Computed values

With ωB97M-V/SMD//B3LYP-D4, we obtain for the aqueous oxidation of the Si-Si bond of Si(SiH3)F2-SiH3 (a cluster model of silicon) by H2O2 with H3O⁺ (3 further explicit waters, etchant at 1 mol/L, its parts already together, multistep oxidation) (remark: this method missed its lab check; in ωB97M-V/SMD it lies below a neighboring minimum, so is no barrier from that side) a ΔG‡(TS1) vs. separated reactants (Si–O formation + H transfer, 25 °C) of 47.3 kJ/mol. Calculations on Sr3Al2Ge2 (Immm) (r2SCAN-optimized geometry with lattice parameters a < b < c) with DFT-PBEsol yield a ρλ along the a axis at constant λ of 23.9 ×10⁻¹⁶ Ω m², a b-axis ρ₀λ figure of merit in the constant-mean-free-path approximation of 37.8 ×10⁻¹⁶ Ω m², a product of bulk resistivity and electron mean free path for current along c, with constant mean free path of 325 ×10⁻¹⁶ Ω m² and a product of bulk resistivity and electron mean free path ρ0λ (constant λ, conductivity averaged over directions) of 42.0 ×10⁻¹⁶ Ω m². With LAK on r²SCAN geometries, we obtain for a Ga atom (bonded to 5 O at 1.85 to 2.07 Å) in amorphous InGaZnO4 (defect-free, quenched sample 2) (remark: such values missed their lab check; a learned potential made the glass; the sign means little, as η is near 1) a ⁷¹Ga C_Q of -22.0 MHz. With rev-vdW-DF2//r²SCAN+rVV10, we obtain for YCp3 adsorbed on hydroxylated α-Al2O3(0001), with 15.3 bridging OH per nm² (coverage 0.73 × 10¹⁴ cm⁻², molecular state) (remark: not checked against measurements) an adsorption energy, negative when adsorption is favourable of -0.80 eV. With RPA@PBEsol//r²SCAN+rVV10, we obtain for aniline inhibitor adsorbed on uncovered Ru(0001) (coverage 0.99 × 10¹⁴ cm⁻², molecular state) (remark: this method missed its lab check) an adsorption energy, negative when adsorption is favourable of -2.94 eV. With r²SCAN-D4//PBE0-D3(BJ), we obtain for the gas-phase reaction WO2 → WO + O (remark: not checked against measurements; spin-orbit coupling is treated only roughly; a ground state's spin is unsure) an enthalpy of bond dissociation at 298 K of 706.6 kJ/mol. With optB88-vdW//rev-vdW-DF2, we obtain for Mo((CH3)3CN)2 adsorbed on Si-terminated tetragonal MoSi2(112) (remark: the same calculation in rev-vdW-DF2 missed its lab check) a reaction energy to form it from solid molybdenum and gaseous CH4, NH3 and H2 of 3.78 eV. Calculations on an adlayer of Me-amd on Si-terminated CoSi2(111) (1.49 nm² cell, Me-amd: N,N'-dimethylacetamidinate) with rev-vdW-DF2 (remark: at best metastable in rev-vdW-DF2; a forced packing, past saturation) yield a surface work function at 4.7 adsorbates/nm² of 2.90 eV and an average QTAIM (Bader) charge per adsorbate at 4.7 nm⁻² of -0.78 e. Calculations on the reaction O-H* + Hf(NMe2)4 → O-Hf(NMe2)3* + HNMe2 (Hf(NMe2)4 = tetrakis(dimethylamido)hafnium) at a full inhibitor layer of hexafluoroacetylacetone (enol) (bound by Hhfac + OH* → C5HO2F6* + H2O; 2.5 per nm²) on amorphous HfO2 surface bearing 6.7 OH groups per nm² (at a gas pressure of 10 Pa, in a 1.19 nm² simulation cell) with transition-state theory on rev-vdW-DF2//r²SCAN+rVV10 (remark: not checked against measurements; a surface atom is drawn up, over an unknown barrier; an unconfirmed saddle; one patch of a glass that a learned potential made; with estimated vibrations) yield a base-10 logarithm of the per-site net rate in s⁻¹ at 150 °C, assuming no competing reactions of -27.2, a base-10 logarithm of the per-site net rate in s⁻¹ at 250 °C, assuming no competing reactions of -23.0 and a base-10 logarithm of the per-site net rate in s⁻¹ at 350 °C, assuming no competing reactions of -20.2. With ωB97M-V//ωB97X-D3(BJ), we obtain for gaseous Rh(hfac) (name: (hexafluoroacetylacetonato)rhodium) (remark: not checked against measurements; a ground state's spin is unsure) a vertical ionization energy of 8.71 eV, an adiabatic ionization energy (AIE) of 8.15 eV and an E(neutral) − E(anion) with both at the neutral equilibrium geometry of 1.37 eV. With HSE06 ΔSCF on r²SCAN+rVV10 geometries, we obtain for an Al atom (bonded to 2 C, and to O of the surface) of intact adsorbed AlMe3 on dehydrated amorphous SiO2 with strained, exposed Si sites and 1.4 free OH/nm² (adsorbed at an areal density of 0.69/nm²) (remark: not checked against measurements; one small patch, and a learned potential made the glass; the surface is metastable, as it has a lower form; partly dissociated, with a bond stretched by over 18%; at best metastable, as a reacted form is lower) an aluminum 2p3/2 core-electron binding energy shift (ΔCEBE) from Al bonded to 3 C in an isolated Al(CH₃)₃ molecule of 0.94 eV. With r²SCAN + dilute-defect thermodynamics, we obtain for Si on Hf's site in HfSi2 (Cmcm) (remark: not checked against measurements) an apparent defect formation energy at 300 °C, stoichiometric composition of 1.72 eV, an effective formation energy at 300 °C with 0.2 at.% excess Hf of 3.61 eV and an effective formation energy at 300 °C with 0.2 at.% excess Si of 0.78 eV. With rev-vdW-DF2, we obtain for adsorbed CH2CHCC on Mo(111) (remark: this method missed its lab check) a ΔE_form (ref. CH4(g) and H2(g)) of 2.92 eV. Calculations on Cu on Hf's site in HfZrO4 (Pc) (polar orthorhombic phase, Hf and Zr in alternate (001) planes, charge +1, spin 2, about C1 symmetry, nucleus: Cu with 6 O at 1.94 to 2.22 Å, part of the defect and with the most spin) with PBEsol on HSE06 geometries (remark: this charge is never the stable one; a lower, rearranged state exists; not a gapped ground state in this method) yield a Voronoi spin population of the atom of 0.903 electrons. With r²SCAN molecular dynamics, we obtain for one impact of a neutral 50 eV Ar atom on bare Si(100), with buckled dimers (p(2×2)) (incident at 75° from the normal, on a line that passes 1.56 Å from Si at the top and 1.55 Å from Si 0.7 Å below the top, slab at 0 K, depths below the host's highest atom, negative above it) (remark: one trajectory, not a mean) a projectile depth in the 25.9 fs snapshot of -2.05 angstrom, a projectile depth in the 30.1 fs snapshot of -1.88 angstrom, a projectile depth in the 38.8 fs snapshot of -1.60 angstrom, a projectile depth in the 52 fs snapshot of -1.41 angstrom, a projectile depth in the 79.2 fs snapshot of -1.62 angstrom and a projectile depth in the 106.1 fs snapshot of -2.37 angstrom. Calculations on a 5-layer stack of MoS2 in AbA BcB AbA BaB AcA stacking (sites lettered from the bottom, anions in capitals) with rev-vdW-DF2 with spin-orbit coupling (remark: not checked against measurements) yield an absolute Γ-point VBM position (referenced to the vacuum above) of -5.569 eV, a fraction of the VBM state localized on layer 1 from the bottom of 9 %, a fraction of the VBM state localized on layer 2 from the bottom of 37 %, a fraction of the VBM state localized on layer 3 from the bottom of 33 %, a fraction of the VBM state localized on layer 4 from the bottom of 16 % and a fraction of the VBM state localized on layer 5 from the bottom of 4 %. Calculations on gas-phase OH⁺ formation via e⁻ + GeCl(OH) → GeCl + OH⁺ + 2e⁻ with B2GP-PLYP-D3(BJ)//ωB97X-D3(BJ) (remark: not checked against measurements) yield a thermochemical reaction threshold ΔE(0 K) of 17.38 eV. Calculations on Si_i in 4H-silicon carbide (4H polytype, charge +3, spin 1/2, about C3v symmetry, nucleus: C with 4 Si at 1.81 to 1.90 Å, 3.64 Å from the atom with the most spin, mean of 3 alike) with DFT-HSE06 (remark: this charge is never the stable one) yield a ¹³C hyperfine tensor eigenvalue with the smallest absolute value of 3.50 MHz, a ¹³C hyperfine principal value A2 (intermediate in magnitude) of 3.66 MHz, a principal ¹³C hyperfine coupling constant of largest magnitude of 4.90 MHz and a part of the ¹³C hyperfine constant a_iso due to core-electron spin polarization of -0.25 MHz. Calculations on gaseous CdF (name: cadmium monofluoride) with B2GP-PLYP-D3(BJ)//ωB97X-D3(BJ) (remark: not checked against measurements) yield a vertical ionization energy of 9.15 eV, an adiabatic ionization energy (AIE) of 9.06 eV, an E(neutral) − E(anion) with both at the neutral equilibrium geometry of 2.00 eV, an AEA of 2.16 eV and an E(neutral) − E(anion) at the anion's equilibrium geometry of 2.37 eV. With harmonic transition-state theory on rev-vdW-DF2, we obtain for the reaction Rh(cod)(Cp)* → Rh(cod)* + (Cp)* on Rh(111) precovered with 10.2 H per nm² (1.57 nm² cell, cod: 1,5-cyclooctadiene) (remark: this method missed its lab check on clean surfaces' barriers; the saddle is mainly another motion than the bond's breaking; may be too fast, as any rise to the separated fragments isn't counted) a log10 of the rate constant of the forward reaction in s⁻¹ at 200 °C of 5.0, a log10 of the rate constant of the forward reaction in s⁻¹ at 300 °C of 6.4 and a log10 of the rate constant of the forward reaction in s⁻¹ at 400 °C of 7.3. With B2GP-PLYP-D3(BJ)//ωB97X-D3(BJ), we obtain for the gas-phase dissociative ionization e⁻ + Ni(acac)2 → Ni(acac) + acac⁺ (rearranged) + 2 e⁻ (acac: acetylacetonato) (remark: not checked against measurements; a ground state's spin is unsure) a thermochemical reaction threshold ΔE(0 K) of 11.56 eV. With r²SCAN+rVV10, we obtain for regular network Hf-O bond near the interface of a-In3GaZn2O8 with an a-HfO2 overlayer (1.7 Å into the amorphous HfO2 from interface 2, total charge 0, reaction: Hf-O + H2 → Hf-H + H-O) (remark: one path at one site in one model; not checked against measurements) a formation energy of the initial state from the neutral site and gas-phase H2 of 0.73 eV, a transition-state energy relative to the isolated neutral site and gas-phase H2 of 1.86 eV and a final-state energy, EFS, with the bare neutral site and H2 in the gas phase as the energy zero of 1.38 eV. With HSE06 on r²SCAN geometries, we obtain for the coherent twin boundary on (111) in indium(III) arsenide (F-43m) (rotation twin, in-plane biaxial strain of −2%) an electron potential-energy step across the fault, towards the cation face of 0.007 eV. With detailed balance with unit sticking on rev-vdW-DF2, we obtain for HiPr-amd adsorbed on Si-terminated NiSi2(111) (HiPr-amd: N,N'-diisopropylacetamidine) (remark: this method missed its lab check on binding energies) a log10 of the thermal desorption rate constant k_des in s⁻¹ at 200 °C of 5.1, a log10 of the thermal desorption rate constant k_des in s⁻¹ at 300 °C of 7.5 and a log10 of the thermal desorption rate constant k_des in s⁻¹ at 400 °C of 9.2.